* Lu3NiRhIn4 in P-6: r²SCAN+rVV10 volume 20.7 Å³/atom
* Sc4SbTe3 in P63/mmc: vdW-DF3-opt2 volume 25.1 Å³/atom
* Ca3Al in Pnma: r2SCAN meta-GGA volume 35.0 Å³/atom
* K3In4Bi4 in I4/mmm: DFT-LDA volume 34.6 Å³/atom
* V2SiC in P63/mmc: r2SCAN meta-GGA volume 11.2 Å³/atom
* NaMo3Se3 in P63/m: r²SCAN+rVV10 volume 20.7 Å³/atom
* PbIn3O6 in R-3: r2SCAN meta-GGA volume 14.0 Å³/atom
* KPtPb4 in Immm: r2SCAN meta-GGA volume 35.2 Å³/atom